otherwise clean Si0.25Ge0.75(001)-2×1, band of the bend of SiH bonded to two Ge and Si (4 modes per cell) at the reacting site before the step H* + H* → H2(g) (at the two atoms of one dimer (Si-H and Si-H)), 2.5 nm² cell by DFT-PBEsol (remark: not checked against measurements) → integrated IR absorption intensity per cell, polarised along the surface normal 0.4 km/mol
Mg substituting for Ru at the coincidence interface of RuAl(110) with Ti-terminated TiN(111), substituting on the most open Ru site, one solute atom per 1.64 nm², matched at 13:21 surface cells, rotated by 11.3°, TiN strained by 1.7% and -1.2% by DFT-r2SCAN (remark: not checked against measurements; an idealized interface, with no sites tried inside the TiN) → segregation energy relative to a substitutional site in bulk RuAl (negative = favorable segregation) 0.51 eV